formula; system; functional; remark; 0 K thermochemical threshold energy [eV]
gas-phase dissociative ionization e⁻ + MoMeCl4 → MoCl4⁺ + CH3 + 2 e⁻; -; CCSD(T)//ωB97X-D3(BJ); "not checked against measurements; some of this molecule's thresholds have a large triples correction"; 9.84
gas-phase dissociative electron attachment e⁻ + YHEt2 → YEt2⁻ (rearranged) + H; -; B2GP-PLYP-D3(BJ)//ωB97X-D3(BJ); not checked against measurements; 2.22
gas-phase dissociative ionization e⁻ + WO2(NEtMe)2 → WO(NEtMe)2 + O⁺ + 2 e⁻; -; B2GP-PLYP-D3(BJ)//ωB97X-D3(BJ); not checked against measurements; 20.95
DEA reaction of an isolated Se(SiH3) molecule yielding Se⁻ and neutral SiH3; -; r2SCAN-D4//ωB97X-D3(BJ); not checked against measurements; 1.10
reaction MoO(NH2)2(g) + e⁻ → MoO(NH2)⁻(g) + NH2(g); -; CCSD(T)//ωB97X-D3(BJ); "not checked against measurements; some of this molecule's thresholds have a large triples correction; a ground state's spin is unsure"; 2.78
the gas-phase dissociative ionization e⁻ + AlH2(SMe) → AlH2 + SMe⁺ + 2 e⁻; -; ωB97M-V//ωB97X-D3(BJ); not checked against measurements; 13.14
dissociative electron attachment to gas-phase Nb(O)H yielding O⁻ and NbH; -; B2GP-PLYP-D3(BJ)//ωB97X-D3(BJ); not checked against measurements; 6.42
electron-induced heterolytic cleavage COCl2 → CCl2⁺ + O⁻ in the gas phase; -; CCSD(T)//ωB97X-D3(BJ); not checked against measurements; 14.94
gas-phase dissociative electron attachment e⁻ + Hdmap → dmap⁻ + H; parent molecule: 1-dimethylamino-2-propanol, dmap: 1-dimethylamino-2-propoxyl radical; r2SCAN-D4//ωB97X-D3(BJ); not checked against measurements; 2.47
reaction SiHF2Cl(g) + e⁻ → SiF2Cl⁺(g) + H(g) + 2e⁻; -; PBE0-D3(BJ)//ωB97X-D3(BJ); not checked against measurements; 12.59
dissociative electron attachment to gas-phase ClO3F yielding F⁻ and ClO3; -; B2GP-PLYP-D3(BJ)//ωB97X-D3(BJ); not checked against measurements; -0.77
the gas-phase ion-pair formation e⁻ + MgF → Mg⁺ + F⁻ + e⁻; -; PBE0-D3(BJ)//ωB97X-D3(BJ); not checked against measurements; 8.76
reaction Sb(SiH3)2(g) + e⁻ → Sb(SiH3)⁻(g) + SiH3(g); -; B2GP-PLYP-D3(BJ)//ωB97X-D3(BJ); not checked against measurements; 0.79
gas-phase dissociative electron attachment e⁻ + SiMe2(NCO) → SiMe(NCO)⁻ + CH3; -; r2SCAN-D4//ωB97X-D3(BJ); not checked against measurements; 1.48
the gas-phase dissociative ionization e⁻ + AlCl3(C2H4) → AlCl3⁺ + C2H4 + 2 e⁻; -; CCSD(T)//ωB97X-D3(BJ); not checked against measurements; 12.04
neutral F loss channel in DEA to gaseous NbF5(AsH3) leaving NbF4(AsH3)⁻ as a loosely bound complex; -; B2GP-PLYP-D3(BJ)//ωB97X-D3(BJ); "not checked against measurements; a ground state's spin is unsure"; 4.04
the gas-phase dissociative ionization e⁻ + SiCl3(NCO) → SiCl3 + NCO⁺ + 2 e⁻; -; CCSD(T)//ωB97X-D3(BJ); not checked against measurements; 16.81
dissociative electron ionisation of an isolated RuH(PF3) molecule into RuH⁺, neutral PF3 and 2 outgoing electrons; -; PBE0-D3(BJ)//ωB97X-D3(BJ); "not checked against measurements; a ground state's spin is unsure"; 10.31
gas-phase dissociative ionization e⁻ + AlH3(NHMe2) → AlH2(NHMe2)⁺ + H + 2 e⁻; -; B2GP-PLYP-D3(BJ)//ωB97X-D3(BJ); not checked against measurements; 8.90
gas-phase ion-pair formation e⁻ + MoMe(CO)3 → MoMe(CO)2⁻ + CO⁺ + e⁻; -; ωB97M-V//ωB97X-D3(BJ); "not checked against measurements; unsure, as CCSD(T) disagrees; a ground state's spin is unsure"; 14.23
electron attachment to an isolated InCl2(NiPr2) molecule with dissociation into neutral InCl2 and the NiPr2⁻ anion; -; r2SCAN-D4//ωB97X-D3(BJ); not checked against measurements; 1.48
dissociative electron ionisation of isolated Rh(NH2) (products: Rh⁺, NH2, 2 e⁻); -; r2SCAN-D4//ωB97X-D3(BJ); "not checked against measurements; an atom's spin-orbit lowering may be too small"; 10.28
dissociative (e,2e) reaction of gas-phase TiCl(NH2)2 leading to neutral Ti(NH2)2 and the Cl⁺ ion; -; CCSD(T)//ωB97X-D3(BJ); not checked against measurements; 18.05
gas-phase ion-pair formation e⁻ + AlMe2(PH3) → AlMe2⁻ + PH3⁺ + e⁻; -; CCSD(T)//ωB97X-D3(BJ); not checked against measurements; 9.22